rhombohedral K₃Sc₃SnS₈ (R3̄m); HSE06; calculated band gap 1.51 eV
hexagonal HfTiCSe (P6̄m2); r2SCAN; states at the Fermi level per eV per atom of its element (Hf 5d) 0.27; states at the Fermi level per eV per atom of its element (Ti 3d) 0.56; states at the Fermi level per eV per atom of its element (C 2p) 0.027; states at the Fermi level per eV per atom of its element (Se 4p) 0.028
K2Ta2O3F6 (Pnma); r2SCAN; mean Bader basin volume (K) 19.9 Å³; mean Bader basin volume (Ta) 8.9 Å³; mean Bader basin volume (O) 16.3 Å³; mean Bader basin volume (F) 16.0 Å³
La3Ni2Cu2Si4 (Immm); r2SCAN; mean Bader basin volume (La) 21.5 Å³; mean Bader basin volume (Ni) 14.4 Å³; mean Bader basin volume (Cu) 18.0 Å³; mean Bader basin volume (Si) 19.7 Å³
tetragonal Ni₃Pd (I4/mmm); r2SCAN; states at the Fermi level per eV per atom of its element (Ni 3d) 1.35; states at the Fermi level per eV per atom of its element (Pd 4d) 0.58
hexagonal BaSnGe₃O₉ (P6̄c2); HSE06; calculated band gap 4.88 eV
orthorhombic TaNbAs₂ (Imm2); r2SCAN (remark: metallic, and in good metals electrons carry most of the heat); bulk over shear modulus 1.78; longitudinal sound speed 5.58 km/s; transverse sound speed 3.17 km/s; mean sound speed 3.52 km/s; Debye temperature 404 K; minimum lattice thermal conductivity 0.98 W/(m K)
orthorhombic Pt₆Cu₅Ga (Immm); r2SCAN; states at the Fermi level 0.41 per eV per atom
monoclinic Ca₈Ir₂Sn (C2); r2SCAN; plasma frequency 1.88 eV; rms Fermi velocity 2.85 ×10⁵ m/s; resistivity times mean free path 43.4 ×10⁻¹⁶ Ω m²; lowest plasma frequency 1.53 eV; highest plasma frequency 2.22 eV; resistivity times mean free path along best axis 32.5 ×10⁻¹⁶ Ω m²
rhombohedral Ba₄SrSn₅O₁₅ (R3̄m); r2SCAN; electrons per atom (filled shells, Ba 5p) 5.9; band centre from the valence band top (filled shells, Ba 5p) -10.28 eV; electrons per atom (filled shells, Sn 5s) 0.6; band centre from the valence band top (filled shells, Sn 5s) -6.73 eV; electrons per atom (filled shells, Sn 5p) 0.9; band centre from the valence band top (filled shells, Sn 5p) -3.91 eV
tetragonal Sc₂MgAu₃ (P4/mmm); r2SCAN; interband ε2 (0.5 eV) 77; interband ε2 (0.75 eV) 37; interband ε2 (1 eV) 23; interband ε2 (1.25 eV) 13; interband ε2 (1.5 eV) 13; interband ε2 (2 eV) 11
rhombohedral Bi₆ZrO₁₂ (R3̄); r2SCAN; electrons per atom (filled shells, O 2p) 5.0; band centre from the Fermi level (filled shells, O 2p) -2.59 eV
orthorhombic NaLiGeBr₄ (Imma); r²SCAN+rVV10 shifted to the HSE06 gap; refractive index at 589 nm (along a) 2.08; refractive index at 589 nm (along b) 2.13; refractive index at 589 nm (along c) 2.12
rhombohedral Ca₂Rh₃Sb (R3̄m); r2SCAN; states at the Fermi level per eV per atom of its element (Ca 3d) 0.14; states at the Fermi level per eV per atom of its element (Rh 4d) 0.67; states at the Fermi level per eV per atom of its element (Sb 5s) 0.022; states at the Fermi level per eV per atom of its element (Sb 5p) 0.35
tetragonal Ca₂YZn₂ (P4/mbm); r2SCAN; volume 27.3 Å³/atom
rhombohedral CaCr₂HfO₆ (R3); r²SCAN+U shifted to the HSE06 gap; refractive index at 589 nm (across c) 2.13; refractive index at 589 nm (along c) 2.10